We ran DFT-r2SCAN on orthorhombic MgZrPt [Pnma] and found that its 4d-projected local density of states at the Fermi level per eV per zirconium atom is 0.86 and its 5d-projected local density of states at the Fermi level per eV per platinum atom is 0.16.

When tetragonal Y2CoNiC [P4/mmm] is calculated with DFT-r2SCAN, the C 2p orbital occupancy per atom is 3.4 and the barycentre of the filled part of the C 2p band referenced to the Fermi energy is -3.47 eV.

We ran DFT-r2SCAN on rhombohedral Y4Pt3Ag [R-3m] and found that its plasma energy is 5.04 eV, its RMS Fermi velocity is 5.93 ×10⁵ m/s, its λ × ρ_0 is 12.1 ×10⁻¹⁶ Ω m², its minimum unscreened plasma frequency is 4.80 eV, its maximum plasma energy ħω_p is 5.15 eV and its resistivity scaling figure of merit ρλ for the best axis is 11.5 ×10⁻¹⁶ Ω m².

When trigonal PbMgZnF6 [P-31c] is calculated with DFT-r2SCAN, the mean net atomic charge of Pb from Bader analysis is 1.66 e, the mean net atomic charge of Mg from Bader analysis is 1.79 e, the mean net atomic charge of Zn from Bader analysis is 1.51 e and the mean net atomic charge of F from Bader analysis is -0.83 e.

When monoclinic calcium bromide chloride [P21/m] is calculated with r2SCAN+rVV10, the Ca–Cl nearest-neighbor distance is 2.74 Å and the Ca–Br nearest-neighbor distance is 2.89 Å.

When rhombohedral BaCuAl2 [R3m] is calculated with DFT-r2SCAN, the atomic volume is 24.9 Å³/atom.

We ran r2SCAN+rVV10 shifted to the HSE06 gap on rhombohedral Cs4K3LiBr8 [R-3m] and found that its optical absorption edge at 1 μm⁻¹ (direct transitions only) is 5.38 eV, its calculated absorption onset energy minus bandgap is 0.04 eV, its optical absorption edge at 10 μm⁻¹ (direct transitions only) is 6.15 eV, its α at 589 nm (direct transitions only) is 0.00 per μm and its photovoltaic efficiency limit of a 0.5 μm film from direct optical transitions is 0.0 %.

When CsCl-type LiHg [Pm-3m] is calculated with DFT-r2SCAN, the elastic constant C11 is 49.5 GPa, the elastic constant C12 is 29.7 GPa and the elastic constant C44 is 28.6 GPa.

We ran DFT-r2SCAN on La2Zn4Ge3Si [P-4m2] and found that its La 5d orbital occupancy per atom is 2.3, its barycentre of the filled part of the La 5d band referenced to the Fermi energy is -3.46 eV, its La 4f orbital occupancy per atom is 0.2, its barycentre of the filled part of the La 4f band referenced to the Fermi energy is -1.79 eV, its Zn 3d orbital occupancy per atom is 9.9 and its barycentre of the filled part of the Zn 3d band referenced to the Fermi energy is -8.23 eV.

When orthorhombic Y2RhIr4B4 [Fmmm] is calculated with DFT-r2SCAN (remark: metallic, and in good metals electrons carry most of the heat), the bulk-to-shear modulus ratio is 1.89, the P-wave velocity V_P is 5.59 km s⁻¹, the transverse acoustic velocity is 3.12 km s⁻¹, the average acoustic velocity is 3.47 km s⁻¹, the θ_D is 432 K and the glass limit of κ_lat is 1.1 W/m-K.

We ran r2SCAN+U on Cs2KCeF6 [Fm-3m] and found that its bulk-to-shear modulus ratio is 2.17, its P-wave velocity V_P is 3.52 km s⁻¹, its transverse acoustic velocity is 1.88 km s⁻¹, its average acoustic velocity is 2.10 km s⁻¹, its θ_D is 221 K and its glass limit of κ_lat is 0.51 W/m-K.

When rhombohedral C16H24CoKO10 [R3] is calculated with r2SCAN+rVV10, the convex hull distance ΔE_hull is 235 meV atom⁻¹, the atomization energy per atom is 4.56 eV per atom and the mass density is 1.52 g cm⁻³.